compound	symmetry	functional	enthalpy of formation [eV/atom]
AgHg2TcF6	P2/m	r2SCAN	-1.75
LiSrPuCl6	P-31c	r²SCAN+U	-2.46